Calculated properties

Within r2SCAN meta-GGA, a neutral oxygen vacancy (V(O)) in Bi2Ga4O9 [No. 55] (8i site at (0.13, 0.79, 0.24), O-rich conditions) is found to have an unrelaxed formation energy E_f of 4.84 eV and a change in total magnetic moment of 0.0 μ_B.

A neutral oxygen vacancy (V(O)) in ordered PbZr0.75Ti0.25O3 [No. 107] (8d site (0.24, 0, 0.82), O-rich conditions) was studied in r2SCAN meta-GGA (remark: Another defect let the crystal relax to a form that is 3 meV per atom lower, so the crystal is unstable at 0 K, and these numbers are for the undistorted form), where its unrelaxed formation energy E_f equals 5.56 eV and its change in total magnetic moment equals 0.0 μ_B.